PBE predicts that a sheet of Cr1 Se4 Ta3 Te4 (remark: not the ground state) has a net magnetic moment μ of 0.20 μB/atom.
PBE gives a sheet of Se6 Sn1 Ta1 Zr1 a vacuum work function of 5.36 eV.
LDA predicts that InAlO3 (R3c) has a calculated E_gap of 2.45 eV.
PBE gives Al1 Co1 Pt1 Ti1 (Pmmm) a formation energy per atom of -0.68 eV per atom.
HSE06 predicts that S1 Se1 Zn2 (Cm) has a calculated widest band gap in the vicinity of the Fermi level of 2.939 eV and a calculated energy gap between occupied and unoccupied states of 2.939 eV.
LDA predicts that a (010) slab of Ge2 Ni1 Ti1 (Pmn21) (11.8 Å thick) (remark: doubtful: it includes the strain energy of another functional's geometry) has a surface energy σ of 1.43 J/m².
PBE gives InAuCuSb (P3m1) a DOS within ~0.2 eV of EF of 0.333 states/eV per atom and an avg. Fermi velocity vF of 9.529 10⁵ m/s.
r2SCAN+D3(BJ) predicts that a (100) slab of As2 Ga3 P1 (I-4m2) (5.9 Å thick) has a CBM depth below vacuum of 4.88 eV.